First-principles data

formula, system, method, remark, shortest bond length Ti-F [Å], longest bond length Ti-F [Å], bond length Ti-O (to the surface) [Å], height above the adsorbate-free surface's top heavy atom [Å]
(101) face of alpha-cristobalite SiO2 with 2.4 O-bound trimethylsilyl groups and 2.4 OH groups per square nanometre, "Ti atom (bonded to 4 F, and to O of the surface) of intact adsorbed TiF4, adsorbed at an areal density of 0.61/nm²", r2SCAN+rVV10, one of several forms of this termination, 1.76, 1.79, 2.25, -1.5